Simulation summary

Calculations on SnTaSr2O6 [P4/mmm, No. 123] with MACE-MPA-0 (machine-learned potential) (remark: without LO-TO splitting) yield a top zone-centre optical mode of 562 cm^-1. With PBEsol, we obtain for Pd8Ge3Si [Pmm2, No. 25] (in the Ni8Ge3Si lattice) an electronic density of states near the Fermi level (within about 0.4 eV) of 0.322 states/eV per atom. With PET-OMAD-S (machine-learned potential), we obtain for CdPbSe2 [P4/mmm, No. 123] a compression modulus of 56 GPa. With SCAN, we obtain for Al3IrRu4NbTi [Amm2, No. 38] (biaxial ε∥ = -2.25%, (100) plane) a theoretical electronic band gap of 0.00 eV. Calculations on CoAgCaAs2 [I-4m2, No. 119] (biaxial ε∥ = -1.5%, (001) plane) with PBE yield a volume of 19.1 Å³ per atom. With HSE06, we obtain for In4P3As [Amm2, No. 38] a theoretical electronic band gap of 0.87 eV. With GLLB-SC, we obtain for AlGaB2N4 [Cm, No. 8] (biaxial ε∥ = -1.2%, (001) plane) a theoretical minimum direct band gap of 5.753 eV. Calculations on titanium orthosilicate [Cmmm, No. 65] with PBEsol yield a volume of 9.1 Å³ per atom. With PBE+U, we obtain for Al10Ga2Gd3 [Imm2, No. 44] a volume of 20.3 Å³ per atom. Calculations on NiPd [P-6m2, No. 187] with PBE yield a net spin moment of 0.56 Bohr magnetons per atom. With PBE+D3(BJ), we obtain for TiMo2ReS8 [Pmm2] (+1% biaxial strain in the (010) plane) a longest center-to-vertex distance in the Re coordination polyhedron of 2.395 Å and a strain perpendicular to the (010) plane of -0.122 %. With GFN1-xTB (tight binding), we obtain for Sn3Si [P3m1, No. 156] (under biaxial strain of -3% in the (0001) plane, other dimensions fixed) a strain energy per atom of 21.20 meV/atom and a mean biaxial stress (tension positive) of -4.059 GPa.